1. CsYMnCl₆ (space group P312, no. 149): r2SCAN+U+rVV10 E_f -2.23 eV/atom
2. YSc₃(BO₃)₄ (space group P-1, no. 2): r²SCAN E_f -3.29 eV/atom
3. ZrAgAl (space group Imma, no. 74): r²SCAN E_f -0.34 eV/atom
4. Sr₅AgAu (space group P2₁/m, no. 11): r²SCAN E_f -0.30 eV/atom
5. Ni2Pd5 (space group C2/c): r²SCAN E_f 0.03 eV/atom
6. NaV2O5 (space group Pmn21): r2SCAN+U E_f -2.42 eV/atom
7. La₅Ga₄ (space group C2/m, no. 12): r²SCAN E_f -0.60 eV/atom
8. K₂CeTeO₆ (space group Fm-3m, no. 225): r²SCAN E_f -2.25 eV/atom
9. Cs₃PmBi₂Te₆ (space group C2/m, no. 12): r2SCAN+rVV10 E_f -1.05 eV/atom
10. ZrRhIn₂ (space group I4/mmm, no. 139): r²SCAN E_f -0.54 eV/atom
11. Rb₃LiU₂Te₆ (space group C2/m, no. 12): r2SCAN+rVV10 E_f -1.19 eV/atom
12. La₈Zn₂In (space group C2/m, no. 12): r²SCAN E_f -0.25 eV/atom